{"compound": "UB₄", "space_group": "P4/mbm", "method": "PBE", "net moment [μB/atom]": 0.00}
{"compound": "ReO3-type ScF₃", "method": "r2SCAN+rVV10", "net moment [μB/atom]": 0.00}
{"compound": "V₆PtAu", "space_group": "Pm3̄", "method": "r²SCAN", "net moment [μB/atom]": 0.00}
{"compound": "CrFeAs₂", "space_group": "P2₁/m", "method": "r²SCAN", "net moment [μB/atom]": 0.00}
{"compound": "ordered Hg₀.₅Cd₀.₅Al₂O₄", "space_group": "F4̄3m", "method": "r²SCAN", "net moment [μB/atom]": 0.00}
{"compound": "AgMnF3", "space_group": "C2/m", "method": "r2SCAN+U", "remark": "the magnetic order is undecided", "net moment [μB/atom]": 0.00}
{"compound": "V₂O₂(OH)₃", "space_group": "Cm", "method": "r2SCAN+U+rVV10", "net moment [μB/atom]": 0.30}
{"compound": "LiCuCdBr₄", "space_group": "I4̄", "method": "PBE", "net moment [μB/atom]": 0.00}